HSE gives a disordered solid solution of MgGe0.25Si0.75P2 (No. 122) an E_c(k ≈ (0.1, 0, 1)) − E_VBM of 2.37 eV. r²SCAN gives La and Mg on each other's sites in B2 LaMg (Pm-3m) (charge: 0) a total energy change on exchanging the positions of two nearby atoms of 1.08 eV. r2SCAN+rVV10 gives the (001) facet of AgInAl4Se8 (No. 5) (top layer AlSe, then Se, from the bulk band edges) an E_vac − E_VBM of 5.66 eV. HSE gives interstitial F in Rb2ThF6 (P-62m) a (+1/0) thermodynamic transition level above the valence band edge of 0.92 eV, a (+1/0) thermodynamic transition level below the conduction band edge of 7.81 eV, a (0/−1) thermodynamic transition level above the valence band edge of 2.08 eV and a (0/−1) thermodynamic transition level below the conduction band edge of 6.64 eV. r²SCAN gives the (02-21) surface of Cu4SnP10 (R3m) (ending in half a plane of P over Sn, 3 P and CuP3) a work function Φ of 5.08 eV. r2SCAN with HSE06 band edges gives Er on Ba's site in BaGeTeO6 (P-6c2) a number of unpaired electrons outside 4f shells in charge state +1 of 0.00, a number of unpaired electrons outside 4f shells in charge state 0 of 1 and a number of unpaired electrons outside 4f shells in charge state -1 of 0.00. HSE predicts that a carbon atom occupying an oxygen lattice site (C_O) in CaAg2O4 (No. 88) (remark: further charges may be stable) has a (+1/0) thermodynamic transition level above the valence band edge of 1.57 eV and a (+1/0) thermodynamic transition level below the conduction band edge of 0.91 eV. r²SCAN gives the (10-11) facet of Rb4Au7Sn2 (No. 166) (top layer a half-occupied layer of Au, then RbAu) a work function Φ of 3.03 eV. r²SCAN predicts that sulfur at a substitutional site neighboring gallium at a substitutional site (S_Si–Ga_Si) in diamond cubic Si (No. 227) has a (+1/0) thermodynamic transition level above the valence band edge of 0.63 eV. r²SCAN predicts that the (100) facet of YPt3P (No. 99) (top layer a half-occupied layer of YPt, then Pt2P) has a Δz of surface Y (positive away from the slab center) of -0.23 Å and a Δz of surface Pt (positive away from the slab center) of -0.03 Å. r²SCAN predicts that a neutral missing bismuth atom (v_Bi) in La2BiO2 (No. 139) (μ_Bi at the Bi-rich limit) has an unrelaxed E_form of 1.50 eV. r²SCAN predicts that the (111) facet of double perovskite LiBa2OsO6 (top layer a half-occupied layer of Li, then BaO3) has a scalar surface stress ½ Tr f (positive if tensile) of 0.3 N/m.